r2SCAN+rVV10 predicts that Zr5Ge2Te2 (Cmce) has a ΔH_f of -0.96 eV atom⁻¹.
r²SCAN gives ScMg5 (Cmmm, No. 65) a mass density of 2.02 g/cm^3, a formation energy with respect to competing phases of 8 meV/atom, an energy of cohesion of 2.11 eV atom⁻¹ and an electronic density of states at the Fermi level N(E_F) of 0.53 per eV per atom.
r2SCAN+rVV10 predicts that TlAs (P63mc, No. 186) (remark: with most of the surface rearranged) has an elongation of the crystal's equilibrium form of 1.27, a flatness of the equilibrium crystal habit of 1, a Wulff area fraction of the main facet family of 37 %, a Wulff-shape surface energy Σγ_hkl A_hkl/ΣA_hkl of 0.474 J m-2, an E_form (5 nm NP) of 0.213 eV atom⁻¹ and a degree of sphericity of the equilibrium crystal habit of 0.96.
HSE06 predicts that HgGaSbTe (Pmn21, No. 31) has a theoretical E_g (direct) of 0.40 eV and a theoretical band gap including spin-orbit coupling of 0.18 eV.